As1 Bi2 Sb1 Ti4 (P2/m, #10) was studied in r2SCAN, where its density of states within about 0.2 eV of the Fermi level equals 0.673 states/eV per atom.
Nb1 O6 Sn1 Sr2 (I4/m, #87) was studied in PBEsol, where its density of states within about 0.2 eV of the Fermi level equals 0.188 states/eV per atom.
Ru1 V1 (P4/nmm, #129) was studied in SOGGA11, where its density of states within about 0.2 eV of the Fermi level equals 0.856 states/eV per atom and its mean Fermi velocity equals 3.527 10⁵ m/s.
Within rev-vdW-DF2, Al3 Ba1 Si1 (I4mm, #107) (in the unit cell of BaGa3Si) is found to have a density of states within about 0.2 eV of the Fermi level of 0.260 states/eV per atom.
Within HSE06, ordered Ca0.5Sr1.5Zn (P4mm, #99) is found to have a density of states within about 0.2 eV of the Fermi level of 0.817 states/eV per atom.
Hf2 Rh1 Zn1 (Fm-3m, #225) was studied in PBEsol, where its density of states within about 0.2 eV of the Fermi level equals 0.853 states/eV per atom, its mean Fermi velocity equals 3.848 10⁵ m/s, its shear modulus (Hill average) equals 30.74 GPa, its Young's modulus (Hill average) equals 86.56 GPa, its elastic constant C11 equals 190.7 GPa and its elastic constant C12 equals 139.3 GPa.
Within SG4, In1 Mg3 Pt2 (P4/mmm, #123) is found to have a density of states within about 0.2 eV of the Fermi level of 0.265 states/eV per atom, a shear modulus (Hill average) of 41.28 GPa, a Young's modulus (Hill average) of 106.1 GPa, an elastic constant C11 of 185.3 GPa, an elastic constant C12 of 29.78 GPa and an elastic constant C13 of 53.10 GPa.
Sc4GaC2Sb (P-6m2) was studied in r2SCAN+D3(BJ)-ATM+SOC, where its density of states within about 0.2 eV of the Fermi level equals 0.264 states/eV per atom.
Within rev-vdW-DF2, Rh3CuAl4 (P4/mmm) is found to have a density of states within about 0.2 eV of the Fermi level of 0.234 states/eV per atom.
In1 O1 Sc1 Y2 (P4/mmm, #123) was studied in LDA, where its density of states within about 0.2 eV of the Fermi level equals 0.628 states/eV per atom.
Within HSE06, RuPt2Al4 (R-3m) (-1% uniaxial strain along [0001]) is found to have a density of states within about 0.2 eV of the Fermi level of 0.211 states/eV per atom, an energy relative to the unstrained cell of 1.237 meV/atom and a uniaxial stress, positive in tension of -2.665 GPa.
Within PBEsol, Al1 Ca1 Ir2 Zr1 (I-4m2, #119) is found to have a density of states within about 0.2 eV of the Fermi level of 0.502 states/eV per atom, a shear modulus (Hill average) of 34.30 GPa, a Young's modulus (Hill average) of 94.46 GPa, an elastic constant C11 of 149.2 GPa, an elastic constant C12 of 107.6 GPa and an elastic constant C13 of 109.4 GPa.
In1 Y2 Zn1 (Fm-3m, #225) ((110) in-plane biaxial strain of +0.5%) was studied in PBEsol, where its density of states within about 0.2 eV of the Fermi level equals 0.737 states/eV per atom, its mean Fermi velocity equals 3.122 10⁵ m/s, its energy relative to the unstrained cell equals 0.509 meV/atom and its mean in-plane stress, positive in tension equals 0.685 GPa.
V3Ru (Immm) was studied in optPBE-vdW, where its density of states within about 0.2 eV of the Fermi level equals 0.688 states/eV per atom and its mean Fermi velocity equals 4.306 10⁵ m/s.
MoRh2 (Immm) was studied in rev-vdW-DF2, where its density of states within about 0.2 eV of the Fermi level equals 1.104 states/eV per atom and its mean Fermi velocity equals 3.808 10⁵ m/s.
Within WC, Ag1 Au1 Ba1 Ca1 (F-43m, #216) is found to have a density of states within about 0.2 eV of the Fermi level of 0.688 states/eV per atom and a mean Fermi velocity of 5.044 10⁵ m/s.
Within HSE12s, As4 Hg2 Si1 Sn1 (I-42m, #121) is found to have a density of states within about 0.2 eV of the Fermi level of 0.018 states/eV per atom.
In1 Mg2 Zr1 (P4/mmm, #123) was studied in HSE06, where its density of states within about 0.2 eV of the Fermi level equals 0.477 states/eV per atom.
Within optB86b-vdW, In4Se3 (R-3m) is found to have a density of states within about 0.2 eV of the Fermi level of 0.432 states/eV per atom.
Within WC, Ba1 Si1 Sn1 Sr1 Zn2 (P3m1, #156) is found to have a density of states within about 0.2 eV of the Fermi level of 0.234 states/eV per atom.
Within r2SCAN, VGe (P213) is found to have a density of states within about 0.2 eV of the Fermi level of 0.483 states/eV per atom.
Within PBEsol, Co2HfGe2 (I4/mmm) is found to have a density of states within about 0.2 eV of the Fermi level of 0.613 states/eV per atom, a shear modulus (Hill average) of 81.03 GPa, a Young's modulus (Hill average) of 211.9 GPa, an elastic constant C11 of 259.4 GPa, an elastic constant C12 of 139.1 GPa and an elastic constant C13 of 139.0 GPa.
Within WC, Co2 La1 Si2 (I4/mmm, #139) (in the unit cell of LaOs2Si2) is found to have a density of states within about 0.2 eV of the Fermi level of 0.763 states/eV per atom, a spin polarisation near the Fermi level of 22.77 % and a largest spin moment on one atom of 0.554 μB.
Ir6 Ru1 Zr1 (P4/mmm, #123) was studied in HSE06, where its density of states within about 0.2 eV of the Fermi level equals 0.604 states/eV per atom.
Ag1 Cu2 Ta1 (P-6m2, #187) was studied in PBEsol, where its density of states within about 0.2 eV of the Fermi level equals 0.537 states/eV per atom, its mean Fermi velocity equals 5.318 10⁵ m/s, its shear modulus (Hill average) equals 41.51 GPa, its Young's modulus (Hill average) equals 114.0 GPa, its elastic constant C11 equals 210.3 GPa and its elastic constant C12 equals 150.3 GPa.
RuIr3 (Cmmm) was studied in BEEF-vdW, where its density of states within about 0.2 eV of the Fermi level equals 0.968 states/eV per atom and its mean Fermi velocity equals 6.346 10⁵ m/s.
C1 N3 Zr4 (Pm-3m, #221) was studied in PBEsol, where its density of states within about 0.2 eV of the Fermi level equals 0.287 states/eV per atom.
ThCr2Si2-type LaNi2As2 ((001) in-plane biaxial strain of +1.5%) was studied in SCAN, where its density of states within about 0.2 eV of the Fermi level equals 0.434 states/eV per atom.
ordered RhCd0.5Hg1.5 (Cmmm, #65) (under uniaxial strain of +3% in the [010] direction) was studied in PBEsol, where its density of states within about 0.2 eV of the Fermi level equals 0.383 states/eV per atom, its energy relative to the unstrained cell equals 4.389 meV/atom and its uniaxial stress, positive in tension equals 2.691 GPa.
Within LDA+SOC, Al1 Fe1 Ir1 Ta1 (F-43m, #216) is found to have a density of states within about 0.2 eV of the Fermi level of 0.492 states/eV per atom, a largest spin moment on one atom of 0.986 μB and a largest orbital moment on one atom, in size of 0.009 μB.
Al3 Ca2 Zn1 (R-3m, #166) was studied in r2SCAN+SOC, where its density of states within about 0.2 eV of the Fermi level equals 0.499 states/eV per atom.
Within LDA, C3 N1 Zr4 (Pm-3m, #221) (in the unit cell of Ti4C3N) is found to have a density of states within about 0.2 eV of the Fermi level of 0.165 states/eV per atom.